Calculations on Sc2Zr2FeRuCo2 (I4mm, no. 107) with optB88-vdW yield a mean atomic volume of 15.9 Å3/atom. With DFT-PBEsol, we obtain for SrLu2S2H4 (I4/mmm, no. 139) (uniaxial strain ∥ [100]: +1%, transverse dimensions constant) a lowest zone-centre optic mode frequency (negative when imaginary) of 69.97 cm^-1. With DFT-r2SCAN, we obtain for TaNb6Zn intermetallic (Pm-3, no. 200) (remark: doubtful) an intrinsic resistivity at 300 K of 122.3 μΩ cm. Calculations on the lanthanum tin selenide La2SnSe4 (C2/m, no. 12) with DFT-r2SCAN (remark: doubtful) yield a m_e* of 0.57 m₀. With DFT-r2SCAN, we obtain for monoclinic aluminium niobate (-1.5% uniaxial deformation along [010]) a strain energy E_s of 2.413 meV/atom and a uniaxial stress (tension positive) of -4.390 GPa. Calculations on LaAuCu4 intermetallic (F-43m, no. 216) with PET-OMat-S (machine-learned potential) yield a lowest zone-centre optic mode frequency (negative when imaginary) of 74.66 cm^-1. With DFT-PBEsol, we obtain for δ′-niobium mononitride a Debye temperature Θ_D from the average sound velocity of 753.5 K. In the lab, NbN (phase not stated) shows a Debye temperature of 309 K. Calculations on the yttrium tungsten oxide Y6WO12 (R-3, no. 148) with WC (remark: doubtful: it includes the strain energy of another functional's geometry) yield a formation energy per atom of -3.45 eV atom⁻¹. When it is measured, the formation enthalpy is -6694 kJ/mol. Calculations on NbRuMo4 (Cmmm) with DFT (LDA) yield a mean atomic volume of 15.1 Å3/atom. Calculations on FePtCu2 intermetallic (P4mm, no. 99) (in the FeNiCu2 lattice) with DFT-HSE06 yield a magnetization M of 0.84 Bohr magnetons per atom. With DFT-PBEsol, we obtain for the titanium niobium nitride Ti3NbN4 (I4/mmm, no. 139) a formation energy per atom of -1.74 eV atom⁻¹. Calculations on Nb4Rh (R-3m) with DFT-HSE06 yield a DOS within ~0.2 eV of E_F of 0.595 states/eV per atom. Calculations on ordered LiVSe2.5S0.5 (P1, no. 1) with DFT-PBEsol (remark: doubtful: it relaxed to a cell whose proportions differ from the given one's by over 8%) yield a static dielectric constant of 12.3. With DFT-PBEsol, we obtain for ordered Mg0.2Hg0.4Zn0.4Se (Imm2, no. 44) a Hill shear modulus of 18.53 GPa, an E_Hill of 50.00 GPa, a ν (Hill average) of 0.349, a v_L (polycrystal) of 3.601 km s⁻¹ and an aggregate shear-wave velocity V_S of 1.732 km s⁻¹. Calculations on WSnS2Se2 (R3m, no. 160) with rVV10 yield a DOS within ~0.2 eV of E_F of 0.309 states/eV per atom. With DFT-PBEsol, we obtain for the titanium tantalum silicide TiTaSi2 (Immm, no. 71) a bulk elastic modulus of 166 GPa.